free-standing (101) slab of tetragonal (P42/nmc) ZrO2 with 6 cation layers, indexed on a 3.6 × 3.6 × 5.2 Å cell, bare, doped with 1 N for O and 1 F for O per 45 Å² cell, dopants in the middle layers
functional: LDA on r²SCAN+rVV10 geometries
remark: not checked against measurements
solution energy of N taking up HF and NH3 and giving off H2O: 1.799 eV per N
absolute change in vacuum-level offset upon doping: 0.17 eV